{"formula": "MoH2(EtCp)2 adsorbed on Mo(110) precovered with 9.1 NH per nm²", "case": "1.75 nm² cell", "xc": "rev-vdW-DF2", "remark": "the layer rearranges into a higher form than its reference, and a lower one may exist; an adsorbate's ring lies on the surface, and has nearly left its metal; the layer has a lower arrangement that the search missed", "C–H bond distance in the adsorbate [Å]": 1.16}